Simulation summary

Calculations on Ra(AsF6)2 (P1) with r²SCAN+rVV10 shifted to the HSE06 gap yield a refractive index at long wavelengths of 1.44, an electronic permittivity of 2.08, a refractive index at 589 nm of 1.45, a birefringence at long wavelengths of 0.006, a birefringence at 589 nm of 0.006 and a Abbe number of 100.

Calculations on Cs2US2Br4 (C2/m) with r²SCAN+rVV10 shifted to the HSE06 gap yield a refractive index at long wavelengths of 2.02, an electronic permittivity of 4.08, a refractive index at 589 nm of 2.14, a birefringence at long wavelengths of 0.214, a birefringence at 589 nm of 0.238 and an onset of direct absorption at 1 per μm of 2.71 eV.

With r²SCAN+rVV10 shifted to the HSE06 gap, we obtain for orthorhombic C₁₀H₁₆B₂Cl₆P₂ (Cmc2₁) a refractive index at long wavelengths of 1.71, an electronic permittivity of 2.91, a refractive index at 589 nm of 1.73, a birefringence at long wavelengths of 0.051, a birefringence at 589 nm of 0.057 and a Abbe number of 35.

With r²SCAN+U shifted to the HSE06 gap, we obtain for monoclinic Be2 Co1 F6 (C2/c) a refractive index at long wavelengths of 1.40, an electronic permittivity of 1.95, a refractive index at 589 nm of 1.40, a birefringence at long wavelengths of 0.007, a birefringence at 589 nm of 0.007 and a Abbe number of 100.